Computed values

Compound	Space group	System	Theory	Average volume per atom [Å³/atom]
RbCsSbF5	Amm2	ε_biax = -1.6% in the (100) plane	GGA-PBEsol	20.0
Cd4MgSeTe4	Imm2	-	GGA-PBEsol	32.6